{"formula": "AlBN2", "sg": "P-6m2", "case": "at 4 GPa", "xc": "LDA (VWN)", "electron band mass [mₑ]": 0.58}
{"formula": "tetragonal TeBr2", "sg": "No. 136", "case": "at 2 GPa", "xc": "DFT-LDA", "electron band mass [mₑ]": 0.32}